First-principles data

With DFT (r2SCAN), we obtain for orthorhombic Ti2Ag (Cmcm, no. 63) an average atomic basin volume of titanium from Bader analysis of 15.1 Å³ and an average atomic basin volume of silver from Bader analysis of 21.3 Å³.
Calculations on monoclinic Ti4Ta4Mo3 (C2/m, no. 12) with DFT (r2SCAN) yield an average atomic basin volume of titanium from Bader analysis of 11.7 Å³, an average atomic basin volume of tantalum from Bader analysis of 19.7 Å³ and an average atomic basin volume of molybdenum from Bader analysis of 20.1 Å³.
With DFT (r2SCAN), we obtain for rhombohedral La2RuZn3 (R-3m, no. 166) an average atomic basin volume of lanthanum from Bader analysis of 21.7 Å³, an average atomic basin volume of ruthenium from Bader analysis of 22.4 Å³ and an average atomic basin volume of zinc from Bader analysis of 17.6 Å³.
Calculations on tetragonal ScRu4Ge3 (I4/mmm, no. 139) with DFT (r2SCAN) yield an average atomic basin volume of scandium from Bader analysis of 9.1 Å³, an average atomic basin volume of ruthenium from Bader analysis of 16.2 Å³ and an average atomic basin volume of germanium from Bader analysis of 12.8 Å³.
With DFT (r2SCAN), we obtain for tetragonal Hf2Ni2Ir4B (I4/mmm, no. 139) an average atomic basin volume of hafnium from Bader analysis of 11.6 Å³, an average atomic basin volume of nickel from Bader analysis of 11.3 Å³, an average atomic basin volume of iridium from Bader analysis of 18.1 Å³ and an average atomic basin volume of boron from Bader analysis of 5.6 Å³.
Calculations on monoclinic ScMn7Fe5 (Cm, no. 8) with DFT (r2SCAN) yield an average atomic basin volume of scandium from Bader analysis of 11.5 Å³, an average atomic basin volume of manganese from Bader analysis of 13.9 Å³ and an average atomic basin volume of iron from Bader analysis of 14.2 Å³.
With DFT (r2SCAN), we obtain for orthorhombic Y4GaCTe (Cmcm, no. 63) an average atomic basin volume of yttrium from Bader analysis of 17.7 Å³, an average atomic basin volume of gallium from Bader analysis of 43.0 Å³, an average atomic basin volume of carbon from Bader analysis of 18.0 Å³ and an average atomic basin volume of tellurium from Bader analysis of 43.2 Å³.
With DFT (r2SCAN), we obtain for hexagonal Ba3Ga5 (P6_3/mmc, no. 194) an average atomic basin volume of barium from Bader analysis of 29.7 Å³ and an average atomic basin volume of gallium from Bader analysis of 26.5 Å³.
Calculations on monoclinic K2SrZn2O4 (C2/m, no. 12) with DFT (r2SCAN) yield an average atomic basin volume of potassium from Bader analysis of 20.8 Å³, an average atomic basin volume of strontium from Bader analysis of 16.4 Å³, an average atomic basin volume of zinc from Bader analysis of 13.3 Å³ and an average atomic basin volume of oxygen from Bader analysis of 16.7 Å³.
With DFT (r2SCAN), we obtain for Ta3VIr4 (P2/m) an average atomic basin volume of tantalum from Bader analysis of 12.5 Å³, an average atomic basin volume of vanadium from Bader analysis of 9.9 Å³ and an average atomic basin volume of iridium from Bader analysis of 18.8 Å³.
With DFT (r2SCAN), we obtain for tetragonal Ca2Lu2Sn2O (I4/mmm, no. 139) an average atomic basin volume of calcium from Bader analysis of 15.8 Å³, an average atomic basin volume of lutetium from Bader analysis of 15.6 Å³, an average atomic basin volume of tin from Bader analysis of 48.7 Å³ and an average atomic basin volume of oxygen from Bader analysis of 14.0 Å³.
Calculations on tetragonal SrMg4Pt2 (P4_2/mnm, no. 136) with DFT (r2SCAN) yield an average atomic basin volume of strontium from Bader analysis of 19.6 Å³, an average atomic basin volume of magnesium from Bader analysis of 7.9 Å³ and an average atomic basin volume of platinum from Bader analysis of 49.1 Å³.
Calculations on tetragonal ordered Ba0.25Ca0.75S (P4/mmm, no. 123) with r2SCAN+rVV10 yield an average atomic basin volume of barium from Bader analysis of 24.3 Å³, an average atomic basin volume of calcium from Bader analysis of 14.2 Å³ and an average atomic basin volume of sulfur from Bader analysis of 34.7 Å³.
With r2SCAN+rVV10, we obtain for tetragonal SrZnSb2 (P4/nmm, no. 129) an average atomic basin volume of strontium from Bader analysis of 20.1 Å³, an average atomic basin volume of zinc from Bader analysis of 16.8 Å³ and an average atomic basin volume of antimony from Bader analysis of 36.5 Å³.
Calculations on triclinic Ba3Al4O9 (P-1, no. 2) with DFT (r2SCAN) yield an average atomic basin volume of barium from Bader analysis of 26.2 Å³, an average atomic basin volume of aluminum from Bader analysis of 3.5 Å³ and an average atomic basin volume of oxygen from Bader analysis of 17.9 Å³.
Calculations on orthorhombic CsLiNp2Te4 (Cmcm, no. 63) with r2SCAN+rVV10 yield an average atomic basin volume of cesium from Bader analysis of 37.9 Å³, an average atomic basin volume of lithium from Bader analysis of 3.8 Å³, an average atomic basin volume of neptunium from Bader analysis of 24.5 Å³ and an average atomic basin volume of tellurium from Bader analysis of 48.7 Å³.